Q: What does r2SCAN give for Ti substituting for Si at the coincidence interface of C54 TiSi2(001) with Ta-terminated WC-type TaN(0001) (substituting for Si 1.2 Å from the interface plane, one antisite atom per 1.38 nm², matched at 7:19 surface cells, rotated by 4.2°, TaN strained by -1.2% and -1.8%, with a the shortest axis and c the longest) (remark: not checked against measurements; an idealized interface, with no sites tried inside the TaN; the host has moments that may be an artifact)?
A: The solute segregation energy, referenced to a substitutional site in bulk TiSi$_2$ (negative values favour segregation) is -0.73 eV.

Q: What does RPBE give for TiSi$_2$ (Strukturbericht C54), (011) twin boundary, S on Ti site (one solute per 1.13 nm² of boundary, lattice parameters ordered a < b < c) (remark: not checked against measurements)?
A: The E$_{seg}$,min (from a substitutional site in bulk TiSi$_2$, negative if bound) is -0.65 eV.

Task: estimate the r2SCAN result for S substituting for Ti at the metastable form of the coincidence interface of C54 TiSi2(001) with N-terminated wurtzite AlN(000-1) (substituting for Ti 1.6 Å from the interface plane, one solute atom per 0.79 nm², matched at 4:9 surface cells, rotated by 0.1°, AlN strained by 2.5% and 1.9%, with a the shortest axis and c the longest) (remark: not checked against measurements; an idealized interface, with no sites tried inside the AlN; the clean interface may be only metastable).
Answer: solute segregation energy, referenced to a substitutional site in bulk TiSi$_2$ (negative values favour segregation) -3.42 eV

Task: estimate the r2SCAN+rVV10 result for As substituting for Si at the coincidence interface of C54 TiSi2(001) with two sheets of graphene (substituting for Si 1.7 Å from the interface plane, one solute atom per 0.59 nm², matched at 1:4 surface cells, rotated by 0.1°, graphene strained by -2.8% and -3.4%, with a the shortest axis and c the longest) (remark: not checked against measurements; an idealized interface, with no sites tried inside the graphene).
Answer: solute segregation energy, referenced to a substitutional site in bulk TiSi$_2$ (negative values favour segregation) -0.49 eV

Task: estimate the r2SCAN result for substitutional C on the Si site at the coherent C54 TiSi$_2$(001)/O-terminated α-quartz SiO$_2$(0001) interface (one solute atom per 0.59 nm², matched at 1:1 surface cells, rotated by 0.1°, SiO$_2$ strained by -2.9% and -3.4%, with a the shortest axis and c the longest) (remark: not checked against measurements; an idealized interface, with no sites tried inside the SiO2; the solute relaxes over 1 Å off that site).
Answer: E$_{seg}$,min (from a substitutional site in bulk TiSi$_2$, negative if bound) -2.96 eV

Task: estimate the RPBE result for Si substituting for Ti at the coincidence interface of C54 TiSi2(001) with Ru(0001) (one antisite atom per 0.79 nm², matched at 1:3 surface cells, rotated by 29.9°, Ru strained by 2% and 1.4%, with a the shortest axis and c the longest) (remark: not checked against measurements; an idealized interface, with no sites tried inside the Ru).
Answer: E$_{seg}$,min (from a substitutional site in bulk TiSi$_2$, negative if bound) -2.42 eV

Q: What does r2SCAN give for C substituting for Si at the coincidence interface of C54 TiSi2(001) with Si-terminated 3C-SiC(111) (substituting for Si 2.0 Å from the interface plane, one solute atom per 0.59 nm², matched at 3:7 surface cells, rotated by 10.7°, SiC strained by 1.6% and 1%, with a the shortest axis and c the longest) (remark: not checked against measurements; an idealized interface, with no sites tried inside the SiC; the solute relaxes over 1 Å off that site)?
A: The solute segregation energy, referenced to a substitutional site in bulk TiSi$_2$ (negative values favour segregation) is -1.49 eV.

Q: What does PBEsol give for Cl substituting for Ti at the coincidence interface of C54 TiSi2(001) with bcc Ta(110) (interface of 6:15 surface cells with one solute atom in each 1.18 nm², lattices rotated 10.7° relative to each other, Ta strain components 1.6% and 0.2%, shortest cell edge a and longest c) (remark: not checked against measurements; an idealized interface, with no sites tried inside the Ta)?
A: The E$_{seg}$,min (from a substitutional site in bulk TiSi$_2$, negative if bound) is -3.57 eV.